Computed values

AlGaS2F2 (Pm) was studied in HISS (remark: doubtful: it includes the strain energy of another functional's geometry), where its energy of mixing ΔE_mix (reference states: GaSF and AlSF, both in space group P3m1) equals 0.361 meV atom⁻¹.